[DFT-PBE] SrAl2B2O7 in R32: calculated largest spacing between adjacent energy levels near the Fermi level = 4.752 eV, calculated energy gap between occupied and unoccupied states = 4.752 eV
[DFT (r2SCAN)] monoclinic ordered Si0.75Ge0.25O2 in C2, no. 5, neutral Si vacancy (VSi) (site 1 of 2), supercell of 24 atoms: mean outward relaxation of the nearest neighbours around the defect = -0.241 Å
[hybrid DFT (HSE06)] VF4 (vanadium(IV) fluoride), O-on-F substitution (O_F) (1-fold site) in a sheet, O doping level: 12.5%: ionization energy = 9.97 eV
[DFT-PBEsol] rhombohedral indium gallium aluminum oxide (In2GaAlO6) in R3, no. 146, neutral Ga vacancy (VGa), supercell of 40 atoms: mean outward relaxation of the nearest neighbours around the defect = 0.208 Å, largest host-atom relaxation distance = 0.315 Å
[DFT-PBEsol] rhombohedral zirconium tantalum carbide (ZrTaC2) in R-3m, no. 166: electronic density of states near the Fermi level (within about 0.4 eV) = 0.275 states/eV per atom
[DFT-PBE] trigonal ordered Mg0.25Zn0.75O in P3m1, no. 156, In-on-Zn substitution (InZn) (site 2 of 3), 1-in-12 replacement (remark: doubtful: it includes the strain energy of another functional's geometry): substitution energy = 0.82 eV
[DFT (r2SCAN)] Si4Ge3Sn in P3m1: atomic volume = 22.8 Å3/atom
[DFT-PBEsol] Li2AgCu2Cl5 in C2/m: hole effective mass m_h* harmonically averaged over directions = 2.564 m₀
[DFT-PBE] rhombohedral calcium magnesium oxide (CaMg3O8) in R-3, no. 148, neutral Mg vacancy (VMg), vs. pure elements, 24 atoms/cell (remark: doubtful: it includes the strain energy of another functional's geometry): formation energy E_f = 7.31 eV
[PBE0@PBE] zinc-blende Si0.5Ge0.5 in F-43m, no. 216, (110) slab, H-terminated 15.8 Å slab: calculated VBM–CBM gap = 2.17 eV; vs observed: Si0.5Ge0.5 (alloy, amorphous): optical gap = 1.45 eV (film, hydrogenated a-Si,Ge:H, about 50 at.% Ge, glow discharge, Tauc plot)
[EAM (force field)] cubic Al (aluminium) in Fm-3m, no. 225, (110) slab, 9.9 Å thick film: surface formation energy = 1.04 J/m2; vs observed: Al (Fm-3m): mean surface energy = 0.98 J/m² (solid-vapor surface)
[r2SCAN+rVV10] stishovite (silicon dioxide) in P4_2/mnm, no. 136, (100) slab, 8.4 Å thick film: ionization energy = 9.15 eV; vs observed: SiO2 (amorphous): ionisation energy = 9.4 eV
[DFT (LDA)] Cu (copper), (001)-cut slab, approximately 11 Å thick, with Ni on the outermost Cu sites: net spin moment = 0.12 μB/atom
[DFT (LDA)] orthorhombic ordered Sn0.75Ge0.25O2 in Immm, no. 71, In-on-Sn substitution (InSn) (site 1 of 2), 1-in-6 replacement (remark: doubtful): total spin magnetic moment of the cell = 0.000 μB, largest local magnetic moment (spin contribution) = 0.000 μB
[WC] trigonal HfAsI in P3m1, no. 156, neutral Hf interstitial (Hf_i), -1% biaxial epitaxial strain on (0001) (ordered-phase indexing), 27-atom simulation cell (remark: doubtful): total spin magnetic moment of the cell = 0.003 μB
[r2SCAN+SOC] CsCl-type ruthenium monoaluminide, neutral Ru vacancy (VRu), supercell of 32 atoms: electronic density of states near the Fermi level (within about 0.4 eV) = 0.660 states/eV per atom